Calculated properties

hydroxylated monoclinic HfO2(-111) surface (2.3 terminal OH/nm², 2.3 bridging OH/nm²), surface Hf atom (bonded to 6 O, and to F of the adsorbate; 1.8 Å below the adsorbate-free surface's top heavy atom) beside intact adsorbed SF4, areal coverage of 0.76 per square nanometer
functional: PBEsol ΔSCF on r²SCAN+rVV10 geometries
remark: its lab check passed, but had no case like this; partly dissociated, with a bond stretched by over 18%; at best metastable, as a reacted form is lower; less sure for a transition metal in a compound
core-level Hf 4f7/2 binding-energy shift (relative to the substrate's own line): 0.17 eV